Computed values

When PNb2VO10 [No. 6] is calculated with r2SCAN meta-GGA, the average volume per atom is 13.6 Å^3/atom. When MoReSe4 [P-6m2] is calculated with PBE+D3(BJ), the average volume per atom is 19.5 Å^3/atom.